First-principles data

formula, functional, remark, "dTS(Ir-C), breaking bond [Å]", net charge on the adsorbate at the saddle point (Bader partitioning) [e], ZPE difference between transition state and initial state [eV]
the reaction Ir(CH2CHCHCH2)(Cp)* → Ir(CH2CHCHCH2)* + (Cp)* on Ir(211), rev-vdW-DF2, "the saddle has no imaginary mode on a rigid slab; the barrier may be far too high, as the path may not begin at the reactant's lowest pose; DFT didn't follow the whole path", 2.11, -0.17, -0.06